DFT results

Formula & Symmetry & Case & Theory & Remark & Relaxation volume for q = +4, E$_F$ at the VBM [Å3] & V$_{rel}$ (q = +4, E$_F$ = CBM) [Å3] \\
\hline
hexagonal La2O3 & P-3m1 & Al on La's site next to N on O's site, in its lowest form at each charge & DD-r2SCAN & not checked against measurements & 8.7 & 10.7 \\